Computed values

r²SCAN run on Pd5Pt6Ag (Immm) finished: nearest-neighbour Pd–Ag distance = 2.75 Å, shortest Pt–Pt distance = 2.75 Å, nearest-neighbour Pd–Pt distance = 2.76 Å
HSE06 run on NaBe2AsH2 (P21/m) finished: calculated smallest direct gap = 3.62 eV, calculated SOC-corrected band gap = 3.35 eV
r2SCAN+rVV10 run on InFr₅Cl₆ (No. 12) finished: average Bader charge of Fr = 0.86 e, average Bader charge of In = 0.78 e, average Bader charge of Cl = -0.85 e
r²SCAN run on Zr₆Sb₂As (No. 38) finished: calculated bandgap energy = 0.00 eV
r²SCAN run on NbAlCaO₅ (No. 15) finished: energy above hull (E_hull) = 23 meV/atom, E_coh per atom = 6.50 eV atom⁻¹, density ρ = 3.96 g/cm³
r²SCAN run on NiGeP (Pmn21) (remark: metallic, and in good metals electrons carry most of the heat) finished: Pugh's ratio B/G = 1.52, longitudinal acoustic velocity = 6.34 km/s, S-wave velocity V_S = 3.76 km/s, average sound speed v_avg = 4.16 km/s, Debye characteristic temperature = 509 K, κ_ph,min = 1.3 W/m·K
r²SCAN run on ZrAsP (P4/nmm) finished: cell volume per atom = 17.9 Å³ per atom
r²SCAN run on SnAuSc (No. 186) finished: real part of the relative permittivity at 633 nm = 16, imaginary part of the dielectric constant at a wavelength of 633 nm = 24